First-principles data

r2SCAN with half a core hole run on a-InGaZnO₄ cooled at a rate of 3 × 10¹² K/s, O atom (neighbours Ga at 1.80 Å (which has 4 O), Zn at 1.94 Å (4 O), Zn at 1.95 Å (4 O)), non-defective cell, melt-quench realization 1, spectrum broadened by 1 eV, photon energies calibrated using the experimental ZnO peak (remark: not checked against measurements; a learned potential made the glass) finished: σ_peak (O K-edge absorption, 1st of 2 peaks) = 1.15 Mb, σ_abs at O K-edge peak 2 of 2 = 0.47 Mb
r2SCAN with half a core hole run on amorphous In-Ga-Zn oxide (In:Ga:Zn = 4:2:3), O atom (neighbours Ga at 1.90 Å (which has 5 O), Ga at 1.93 Å (5 O), Zn at 1.95 Å (4 O), In at 2.28 Å (6 O)), defect-free, quenched sample 1, 1 eV broadening, energy scale calibrated to ZnO's measured peak (remark: not checked against measurements; a learned potential made the glass) finished: σ_peak (O K-edge absorption, 1st of 2 peaks) = 1.05 Mb, σ_abs at O K-edge peak 2 of 2 = 1.15 Mb
LAK with a full core hole on r2SCAN geometries run on amorphous In-Ga oxide (In:Ga = 3:1), O atom (of a hydroxyl; neighbours In at 2.23 Å (which has 6 O), In at 2.25 Å (6 O), In at 2.36 Å (6 O); H at 0.989 Å; 0.99 Å from the defect) at interstitial H (charge +1; as a hydroxyl; nearest metals In at 2.6 Å, In at 2.7 Å, In at 2.8 Å, In at 2.9 Å and In at 3.0 Å), 1 eV broadening, energy scale calibrated to ZnO's measured peak (remark: not checked against measurements; a learned potential made the glass; includes a lasting rearrangement of the glass) finished: maximum cross section σ_max of the sole O K-edge absorption peak = 1.24 Mb
r2SCAN with half a core hole run on In₂O₃ (amorphous), O atom (neighbours In at 2.13 Å (which has 5 O), In at 2.24 Å (5 O), In at 2.29 Å (5 O), In at 2.52 Å (6 O); 2.71 Å from the defect) at an O vacancy (charge +2; the missing O was bonded to 3 In; nearest metals In at 2.2 Å, In at 2.4 Å, In at 2.6 Å, In at 3.2 Å and In at 3.6 Å), broadening width 1 eV, energies corrected to reproduce the experimental peak in ZnO (remark: not checked against measurements; a learned potential made the glass) finished: σ_peak (O K-edge absorption, 1st of 5 peaks) = 1.17 Mb, σ_abs at O K-edge peak 2 of 5 = 0.87 Mb, O K-edge absorption cross section at the 3rd of 5 peaks = 0.90 Mb, cross section at the 4th of 5 maxima in the O K-edge XANES = 0.45 Mb, cross section at the 5th of 5 maxima in the O K-edge XANES = 0.41 Mb
r2SCAN with a full core hole run on a-InGaZnO (In:Ga:Zn = 1:1:4), O atom (neighbours Ga at 1.85 Å (which has 4 O), Zn at 1.90 Å (4 O), Zn at 1.97 Å (4 O)), non-defective cell, melt-quench realization 2, spectrum broadened by 1 eV, photon energies calibrated using the experimental ZnO peak (remark: not checked against measurements; a learned potential made the glass) finished: σ_peak (O K-edge absorption, 1st of 2 peaks) = 1.49 Mb, σ_abs at O K-edge peak 2 of 2 = 0.50 Mb
r2SCAN with a full core hole run on amorphous In-Ga-Zn oxide (In:Ga:Zn = 1:3:2), O atom (neighbours Ga at 1.87 Å (which has 4 O), Ga at 1.88 Å (4 O), Ga at 2.04 Å (5 O)), defect-free, quenched sample 2, 1 eV broadening, energy scale calibrated to ZnO's measured peak (remark: not checked against measurements; a learned potential made the glass) finished: σ_peak (O K-edge absorption, 1st of 2 peaks) = 1.61 Mb, σ_abs at O K-edge peak 2 of 2 = 0.48 Mb
r2SCAN with a full core hole run on Ga₂O₃ (amorphous), O atom (neighbours Ga at 1.86 Å (which has 4 O), Ga at 1.88 Å (4 O), Ga at 1.94 Å (6 O)), non-defective cell, melt-quench realization 2, spectrum broadened by 1 eV, photon energies calibrated using the experimental ZnO peak (remark: not checked against measurements; a learned potential made the glass) finished: σ_peak (O K-edge absorption, 1st of 4 peaks) = 1.20 Mb, σ_abs at O K-edge peak 2 of 4 = 1.11 Mb, O K-edge absorption cross section at the 3rd of 4 peaks = 0.36 Mb, cross section at the 4th of 4 maxima in the O K-edge XANES = 0.37 Mb
r2SCAN with half a core hole run on amorphous In-Ga-Zn oxide (In:Ga:Zn = 3:1:2), mean spectrum of 8 random O atoms, defect-free, quenched sample 4, 1 eV broadening, energy scale calibrated to ZnO's measured peak (remark: not checked against measurements; a learned potential made the glass) finished: σ_peak (O K-edge absorption, 1st of 2 peaks) = 0.86 Mb, σ_abs at O K-edge peak 2 of 2 = 0.89 Mb
r2SCAN with a full core hole run on a-InGaZnO (In:Ga:Zn = 2:1:1), O atom (neighbours Zn at 2.03 Å (which has 4 O), Zn at 2.03 Å (4 O), In at 2.13 Å (6 O), In at 2.25 Å (6 O)), non-defective cell, melt-quench realization 4, spectrum broadened by 1 eV, photon energies calibrated using the experimental ZnO peak (remark: not checked against measurements; a learned potential made the glass) finished: σ_peak (O K-edge absorption, 1st of 4 peaks) = 0.95 Mb, σ_abs at O K-edge peak 2 of 4 = 0.96 Mb, O K-edge absorption cross section at the 3rd of 4 peaks = 0.95 Mb, cross section at the 4th of 4 maxima in the O K-edge XANES = 0.37 Mb
LAK with a full core hole on r2SCAN geometries run on a-InGaZnO (In:Ga:Zn = 1:3:6), O atom (neighbours Zn at 1.93 Å (which has 4 O), Zn at 2.02 Å (5 O), Zn at 2.05 Å (4 O), In at 2.12 Å (5 O)), non-defective cell, melt-quench realization 3, spectrum broadened by 1 eV, photon energies calibrated using the experimental ZnO peak (remark: not checked against measurements; a learned potential made the glass) finished: σ_peak (O K-edge absorption, 1st of 3 peaks) = 0.86 Mb, σ_abs at O K-edge peak 2 of 3 = 0.73 Mb, O K-edge absorption cross section at the 3rd of 3 peaks = 0.67 Mb
r2SCAN with half a core hole run on amorphous In-Ga-Zn oxide (In:Ga:Zn = 2:2:1), O atom (of a hydroxyl; neighbours Ga at 1.82 Å (which has 4 O), In at 2.13 Å (6 O); H at 1.010 Å; 1.01 Å from the defect) at interstitial H (charge +1; as a hydroxyl; nearest metals Ga at 2.3 Å, Ga at 2.3 Å, Zn at 2.4 Å, Zn at 2.5 Å and In at 2.6 Å), 1 eV broadening, energy scale calibrated to ZnO's measured peak (remark: not checked against measurements; a learned potential made the glass; includes a lasting rearrangement of the glass) finished: σ_peak (O K-edge absorption, 1st of 3 peaks) = 0.79 Mb, σ_abs at O K-edge peak 2 of 3 = 1.33 Mb, O K-edge absorption cross section at the 3rd of 3 peaks = 0.68 Mb
r2SCAN with a full core hole run on a-InGaZnO (In:Ga:Zn = 1:2:1), O atom (neighbours Ga at 1.81 Å (which has 4 O), Ga at 1.82 Å (4 O), Zn at 1.98 Å (4 O)), non-defective cell, melt-quench realization 4, spectrum broadened by 1 eV, photon energies calibrated using the experimental ZnO peak (remark: not checked against measurements; a learned potential made the glass) finished: σ_peak (O K-edge absorption, 1st of 2 peaks) = 1.30 Mb, σ_abs at O K-edge peak 2 of 2 = 0.61 Mb
r2SCAN with half a core hole run on a-InGaZnO (In:Ga:Zn = 5:1:6), O atom (of a hydroxyl; neighbours Zn at 2.03 Å (which has 4 O), In at 2.25 Å (6 O), In at 2.33 Å (6 O); H at 0.971 Å; 0.97 Å from the defect) at interstitial H (charge +1; as a hydroxyl; nearest metals Zn at 2.4 Å, Zn at 2.6 Å, In at 2.7 Å, In at 2.9 Å and Zn at 3.0 Å), broadening width 1 eV, energies corrected to reproduce the experimental peak in ZnO (remark: not checked against measurements; a learned potential made the glass) finished: σ_peak (O K-edge absorption, 1st of 2 peaks) = 1.42 Mb, σ_abs at O K-edge peak 2 of 2 = 1.20 Mb
r2SCAN with half a core hole run on a-InGaZnO (In:Ga:Zn = 1:1:2), O atom (neighbours Zn at 2.00 Å (which has 4 O), In at 2.17 Å (5 O), In at 2.27 Å (5 O), In at 2.28 Å (5 O); 2.82 Å from the defect) at an O vacancy (charge +2; the missing O was bonded to 1 In, 1 Ga and 2 Zn; nearest metals Zn at 1.8 Å, In at 2.3 Å, Zn at 2.5 Å, Zn at 3.0 Å and Ga at 3.1 Å), broadening width 1 eV, energies corrected to reproduce the experimental peak in ZnO (remark: not checked against measurements; a learned potential made the glass; includes a lasting rearrangement of the glass) finished: σ_peak (O K-edge absorption, 1st of 4 peaks) = 0.92 Mb, σ_abs at O K-edge peak 2 of 4 = 0.95 Mb, O K-edge absorption cross section at the 3rd of 4 peaks = 0.92 Mb, cross section at the 4th of 4 maxima in the O K-edge XANES = 0.62 Mb
r2SCAN with half a core hole run on amorphous In-Zn-O with In:Zn = 1:1, O atom (neighbours Zn at 1.85 Å (which has 3 O), In at 2.09 Å (5 O), Zn at 2.10 Å (4 O), Zn at 2.22 Å (4 O); 2.76 Å from the defect) at an O vacancy (charge 0; the missing O was bonded to 2 In and 3 Zn; nearest metals Zn at 1.7 Å, In at 2.0 Å, Zn at 2.2 Å, Zn at 2.6 Å and In at 2.6 Å), broadening width 1 eV, energies corrected to reproduce the experimental peak in ZnO (remark: not checked against measurements; a learned potential made the glass) finished: σ_peak (O K-edge absorption, 1st of 3 peaks) = 1.03 Mb, σ_abs at O K-edge peak 2 of 3 = 0.92 Mb, O K-edge absorption cross section at the 3rd of 3 peaks = 0.47 Mb
LAK with a full core hole on r2SCAN geometries run on amorphous In-Ga-Zn oxide (In:Ga:Zn = 2:1:2), O atom (neighbours Ga at 1.84 Å (which has 4 O), Zn at 2.09 Å (4 O), In at 2.23 Å (6 O), In at 2.30 Å (6 O)), defect-free, quenched sample 4, 1 eV broadening, energy scale calibrated to ZnO's measured peak (remark: not checked against measurements; a learned potential made the glass) finished: σ_peak (O K-edge absorption, 1st of 4 peaks) = 1.06 Mb, σ_abs at O K-edge peak 2 of 4 = 0.76 Mb, O K-edge absorption cross section at the 3rd of 4 peaks = 0.58 Mb, cross section at the 4th of 4 maxima in the O K-edge XANES = 0.43 Mb
LAK with a full core hole on r2SCAN geometries run on amorphous In-Ga-O with In:Ga = 1:1, O atom (neighbours Ga at 1.84 Å (which has 4 O), Ga at 1.86 Å (4 O), In at 2.17 Å (5 O)), non-defective cell, melt-quench realization 3, spectrum broadened by 1 eV, photon energies calibrated using the experimental ZnO peak (remark: not checked against measurements; a learned potential made the glass) finished: σ_peak (O K-edge absorption, 1st of 2 peaks) = 1.12 Mb, σ_abs at O K-edge peak 2 of 2 = 0.60 Mb
r2SCAN with half a core hole run on amorphous In-Ga-Zn oxide (In:Ga:Zn = 10:1:1), O atom (neighbours In at 2.06 Å (which has 4 O), In at 2.20 Å (6 O), In at 2.20 Å (6 O), In at 2.42 Å (5 O); 2.83 Å from the defect) at an O vacancy (charge 0; the missing O was bonded to 2 In and 1 Ga; nearest metals Ga at 1.8 Å, In at 2.1 Å, In at 2.6 Å, In at 3.1 Å and In at 3.2 Å), 1 eV broadening, energy scale calibrated to ZnO's measured peak (remark: not checked against measurements; a learned potential made the glass; it may ionize in a larger cell) finished: σ_peak (O K-edge absorption, 1st of 3 peaks) = 1.44 Mb, σ_abs at O K-edge peak 2 of 3 = 0.72 Mb, O K-edge absorption cross section at the 3rd of 3 peaks = 0.64 Mb
r2SCAN with half a core hole run on amorphous In-Zn-O with In:Zn = 1:3, O atom (neighbours Zn at 1.91 Å (which has 3 O), Zn at 2.00 Å (4 O), Zn at 2.01 Å (4 O), In at 2.14 Å (5 O); 3.08 Å from the defect) at an O vacancy (charge +2; the missing O was bonded to 2 In and 2 Zn; nearest metals In at 2.2 Å, Zn at 2.5 Å, Zn at 2.5 Å, In at 2.7 Å and In at 3.2 Å), broadening width 1 eV, energies corrected to reproduce the experimental peak in ZnO (remark: not checked against measurements; a learned potential made the glass) finished: σ_peak (O K-edge absorption, 1st of 3 peaks) = 1.07 Mb, σ_abs at O K-edge peak 2 of 3 = 0.71 Mb, O K-edge absorption cross section at the 3rd of 3 peaks = 0.74 Mb